{"formula": "monoclinic ZrO₂", "sg": "P2₁/c, #14", "case": "Y_Zr defect, net charge -1 e", "xc": "DFT (r2SCAN)", "avg. Bader charge (5 Zr sites, 3.5 Å from defect center) [e]": 2.65, "Bader charge of one Zr atom 3.6 Å from the defect center [e]": 2.65, "Bader charge of one O atom 3.6 Å from the defect center [e]": -1.30, "Bader charge of one Zr atom 3.9 Å from the defect center [e]": 2.65, "Bader charge of one Zr atom 4.0 Å from the defect center [e]": 2.65}